r2SCAN+U predicts that rhombohedral CoZrF6 [R-3] has a specific heat capacity at constant volume c_V (T = 298 K) of 0.640 J/(g K).
r2SCAN+rVV10 predicts that Ba3SbBO3 [P63/mmc] has a specific heat capacity at constant volume c_V (T = 298 K) of 0.270 J/(g K).
r2SCAN+rVV10 gives ordered Ba0.5Ca0.5S [R-3m] a specific heat capacity at constant volume c_V (T = 298 K) of 0.390 J/(g K).
r2SCAN+rVV10 predicts that MgGa2Se4 [R-3m] has a specific heat capacity at constant volume c_V (T = 298 K) of 0.341 J/(g K).
r2SCAN predicts that GaO24P6Sb3 [R3] has a specific heat capacity at constant volume c_V (T = 298 K) of 0.535 J/(g K).
r2SCAN+rVV10 predicts that IOTm [P4/nmm] has a specific heat capacity at constant volume c_V (T = 298 K) of 0.209 J/(g K).
r2SCAN gives GdO4Ru [P-1] a specific heat capacity at constant volume c_V (T = 298 K) of 0.360 J/(g K).
r2SCAN gives AgCu2PS4 [Pmn21] a specific heat capacity at constant volume c_V (T = 298 K) of 0.450 J/(g K).
r2SCAN gives ordered BaZr0.5Ti0.5N2 [P4mm] a specific heat capacity at constant volume c_V (T = 298 K) of 0.343 J/(g K).
r2SCAN predicts that Sr(PF6)F [P-1] has a specific heat capacity at constant volume c_V (T = 298 K) of 0.662 J/(g K).
r2SCAN gives A-type O3Y2 [P-3m1] a specific heat capacity at constant volume c_V (T = 298 K) of 0.446 J/(g K).
r2SCAN gives CaF8Mg2Zn [Cmmm] a specific heat capacity at constant volume c_V (T = 298 K) of 0.823 J/(g K).
r2SCAN gives BaAsF5 [Pbcm] a specific heat capacity at constant volume c_V (T = 298 K) of 0.501 J/(g K).
r2SCAN predicts that N2S3Sm4 [C2/m] has a specific heat capacity at constant volume c_V (T = 298 K) of 0.272 J/(g K).
r2SCAN+U gives FeO4P-II a specific heat capacity at constant volume c_V (T = 298 K) of 0.645 J/(g K).
r2SCAN predicts that Cu2S2SeSi [Imm2] has a specific heat capacity at constant volume c_V (T = 298 K) of 0.446 J/(g K).